Calculated properties

transition state for gas-phase ligand exchange between BBr<sub>3</sub> and SiH<sub>2</sub>I<sub>2</sub> to give BBr<sub>2</sub>I and SiH<sub>2</sub>BrI, singlet path; ωB97X-D3(BJ); Si-Br distance (forming bond) 2.47 Å; Si-Br Mayer bond order (forming bond) 0.71